Crystal & Space group & System & Theory & Remark & Result \\
\hline
YAG (Y3Al5O12) & Ia-3d & Fe on Al's site, on the 24d site with 4 O neighbours at a mean 1.77 Å & DD-RSH-CAM & this method missed its lab check on levels & full width at half maximum of the emission band at 300 K for hole capture at charge -1 0.79 eV \\
Al$_2$SbAs & P$\bar{4}$m2 & Al-site Nb, alloy with an ordered atomic arrangement & DD-RSH-CAM & - & emission FWHM at 300 K for electron capture in charge state +1 0.21 eV \\
magnesium cadmium telluride Mg$_3$CdTe$_4$ & P$\bar{4}$3m & Cd-site Ge, alloy with an ordered atomic arrangement & DD-RSH-CAM & - & emission FWHM at 300 K for electron capture in charge state +1 0.35 eV \\
gallium aluminum nitride GaAl$_7$N$_8$ & Cm & Ga-site Sc, alloy with an ordered atomic arrangement & DD-RSH-CAM & - & emission FWHM at 300 K for electron capture in charge state +1 0.62 eV \\
cristobalite-like germanium diselenide & I$\bar{4}$2d & Se-site Bi & hybrid DFT (HSE06) & not checked against measurements & full width at half maximum of the emission band at 300 K for hole capture at charge -1 0.39 eV \\
zinc-blende ZnS & F$\bar{4}$3m & Zn-site W & DD-RSH-CAM & - & emission FWHM at 300 K for electron capture in charge state +2 0.39 eV \\
yttrium aluminum nitride YAl$_3$N$_4$ & Cm & Y-site Ce, alloy with an ordered atomic arrangement & DD-RSH-CAM & not checked against measurements & full width at half maximum of the emission band at 300 K for hole capture at charge 0 0.64 eV \\
MgAl2O4 spinel & Fd-3m & Sn on Mg's site & hybrid DFT (HSE06) & - & full width at half maximum of the emission band at 300 K for hole capture at charge +1 0.82 eV \\